PBE0-D3(BJ) on r2SCAN+rVV10 geometries run on amorphous-phase HfSiO₄, one N2 molecule (remark: not checked against measurements; a learned potential made the glass; in some cells what the saddle joins is unconfirmed, or the top is approximate, as no saddle converged) finished: median E_a for permeation (highest transition state on the easiest route through the glass vs. the free gas, n = 5 cells) = 1.80 eV, 5-cell median of the bottleneck energy on the easiest diffusion path through the glass, relative to the most stable site = 1.79 eV